DFT-HSE06 predicts that CdHg3SeTe3 (R3m) has a computed widest gap near the Fermi level of 0.305 eV and a computed gap between filled and empty levels of 0.305 eV.